First-principles data

low quartz (SiO₂), Fᵢ–Hᵢ, lowest-energy configuration for each charge state; DFT-HSE06 (remark: not checked against measurements); Ω_rel at q = 0: 31.6 Å^3; formation energy sensitivity to equibiaxial tensile strain in the (001) plane for the defect with charge 0, ∂E_form/∂ε: -123 meV/%; strain derivative of the defect formation energy for uniaxial stress along [100] (tensile strain positive), charge state 0, minimum over defect orientations: -91 meV/%; dE_f/dε for uniaxial stress ∥ [100] (ε > 0 in tension, q = 0, max. over orientations): -35 meV/%
low-density amorphous structure of InGaZnO₄ at 4.75 grams per cubic centimetre, O atom (bonded to 2 In and 1 Ga; 2.96 Å from the defect) at an O vacancy (charge 0; the missing O was bonded to 1 In, 1 Ga and 1 Zn; nearest metals In at 1.7 Å, Ga at 1.7 Å, Zn at 2.4 Å, Ga at 3.0 Å and Zn at 3.7 Å); HSE06 on r²SCAN geometries (remark: such values missed their lab check; a learned potential made the glass); ¹⁷O quadrupolar coupling constant C_Q: 5.07 MHz
γ2′-AuCd, r²SCAN geometry, b < a < c setting; DFT-r2SCAN; ballistic conductance per unit area across the (111) plane: 0.794 ×10¹⁵ S/m²
reaction Ru(chd)(CO)3* → Ru(CO)3* + chd* on Ru(10-11), chd: 1,3-cyclohexadiene; optB88-vdW//rev-vdW-DF2 (remark: the same calculation in rev-vdW-DF2 missed its lab check; the saddle has no imaginary mode on a rigid slab; the barrier may be too low, as DFT didn't follow the whole path; an earlier saddle may be higher); Ea from the adsorbed reactant: 0.21 eV; transition-state energy relative to the gas-phase reactant: -3.97 eV
clean Mo(100) surface after uptake of 30.3 F atoms/nm², surface area of 0.79 nm² per cell; rev-vdW-DF2//r²SCAN+rVV10 (remark: a rebuilt layer, which a real surface needn't reach; its electronic state is in doubt; r2SCAN+rVV10 missed its lab check on level shifts; r2SCAN+rVV10's magnetism here may be an artefact); WF: 6.34 eV; work function change relative to the unmodified surface: 1.99 eV
initially unpassivated, dimerized silicon (100) in the buckled p(2×2) structure, after adsorbing 6.8 bromine atoms per nm², removal of one surface atom as SiBr(g), surface area of 1.18 nm² per cell; r²SCAN+rVV10 (remark: not checked against measurements; an upper bound); minimum removal energy over the sites sampled, any ligands coming from the surface: 6.19 eV
orthorhombic Pca2₁ HfO₂, (101) film, +1% epitaxial strain; r²SCAN+rVV10 (remark: not checked against measurements); direction-averaged clamped-strain static permittivity: 21.8; out-of-plane static dielectric constant at fixed strain: 20.1; ε∞ (mean): 4.73; low-frequency dielectric constant along [100], the long axis, at constant strain: 19.1; κ along b (static, fixed strain): 24.3; static dielectric constant along the polar c axis at fixed strain: 21.9